Calculated properties

Q: What does LAK give for In1 N2 S1 Sc4 [No. 187] (keeping the Sc₄InC₂S lattice)?
A: The density of states within about 0.2 eV of the Fermi level is 0.476 states/eV per atom.

Task: estimate the SOGGA11 result for CsIrTe2 [P63/mmc].
Answer: calculated smallest direct gap 1.077 eV

Task: estimate the DFT-PBEsol result for As3 Mg2 Sb1 [No. 5].
Answer: longitudinal speed of sound in a polycrystal 3.582 km/s, transverse speed of sound in a polycrystal 1.849 km/s and elastic Debye temperature 210.7 K

Q: What does PET-OMat-S+D3(BJ) (machine-learned potential) give for Au2 C2 N2 O1 S1 [No. 6] (under biaxial strain of +1% in the (001) plane)?
A: The energy relative to the unstrained cell is 0.214 meV/atom and the mean in-plane stress, positive in tension is 0.192 GPa.

Q: What does DFT-r2SCAN give for Cd1 Hg2 Se5 Zn2 [No. 119] (under biaxial strain of -1% in the (001) plane)?
A: The calculated smallest direct gap is 0.430 eV.

Q: What does MS-PBEl give for Hf2AgCu [P4mm]?
A: The formation energy is -0.16 eV/atom.

Q: What does DFT-PBEsol give for Cu1 Hf1 Zn1 [No. 71]?
A: The volume is 15.2 Å³/atom.

Q: What does DFT-PBEsol give for Mo1 Rh2 Zn1 [No. 139]?
A: The elastic constant C13 is 208.1 GPa, the elastic constant C33 is 376.3 GPa, the elastic constant C44 is 99.46 GPa, the Drude plasma energy (mean over directions) is 4.109 eV, the Drude plasma energy (in the basal plane) is 4.190 eV and the Drude plasma energy (along c) is 3.944 eV.